Simulation summary

At the r2SCAN with HSE06 band edges level, antisite magnesium on the arsenic sublattice (Mg_{As}) in MgAgAsO4 [I-4] (chemical potentials set by the host's decomposition products) (remark: further charges may be stable) shows an energy of defect formation with the Fermi level at the gap centre of 6.21 eV.

According to r2SCAN with HSE06 band edges, a barium vacancy (V_{Ba}) in Ba8In8O19 (barium indium oxide) [Cm] (4b (0.02 0.36 0.99), allowed μi giving the lowest defect E_form) (remark: further charges may be stable) has an energy of defect formation with the Fermi level at the gap centre of 4.36 eV.